Simulation summary

According to r2SCAN+U, LiTlNpF6 in P-31c, no. 163 has a mean Bader charge (Li) of 0.92 e, a mean Bader charge (Tl) of 0.92 e, a mean Bader charge (Np) of 2.77 e and a mean Bader charge (F) of -0.77 e. According to r2SCAN, PaCuP$_2$ in I4/mmm has a formation energy of -0.86 eV per atom. At the r2SCAN level, TaNi2Zn in Fm-3m shows an interband ε2 (0.5 eV) of 58, an interband ε2 (0.75 eV) of 51, an interband ε2 (1 eV) of 25, an interband ε2 (1.25 eV) of 14, an interband ε2 (1.5 eV) of 12 and an interband ε2 (2 eV) of 20. According to r2SCAN, Ag$_7$Zn$_4$Al in C2/m has a states at the Fermi level of 0.24 per eV per atom. According to r2SCAN, SrCaPtAg in F-43m has a volume of 24.6 Å³ per atom. At the r2SCAN level, La2Cu4AlSn3 in P-4m2 shows a formation energy of -0.51 eV per atom. According to r2SCAN, CsYBe$_2$F$_8$ in R32 has an electron density of states mass of 0.71 m_e, an effective density of conduction states at 300 K of 1.5e+19 per cm³, a distance to the next conduction band of 0.92 eV, a hole mass of 21 m_e, a hole density of states mass of 29 m_e and an effective density of valence states at 300 K of 3.9e+21 per cm³. At the r2SCAN level, YNi$_2$GeSi in I4mm shows a volume of 15.3 Å³ per atom. At the r2SCAN level, SrYCu$_2$O$_5$ in P4/mmm shows a net magnetic moment of 0.00 μB per atom. At the r2SCAN+rVV10 level, CaAuBi$_2$ in P4/nmm shows a nearest neighbours (Au–Bi) of 2.95 Å, a nearest neighbours (Ca–Au) of 3.22 Å and a nearest neighbours (Bi–Bi) of 3.29 Å. According to r2SCAN+U, CaCoSi4O10 in Ccce has an electrons per atom (filled shells, Co 3d) of 7.1, a band centre from the valence band top (filled shells, Co 3d) of -2.59 eV, an electrons per atom (filled shells, Si 3p) of 0.9, a band centre from the valence band top (filled shells, Si 3p) of -5.90 eV, an electrons per atom (filled shells, O 2p) of 5.2 and a band centre from the valence band top (filled shells, O 2p) of -3.91 eV. At the r2SCAN+U level, CuAu$_2$F$_8$ in P2$_1$/c shows a volume of 13.7 Å³ per atom.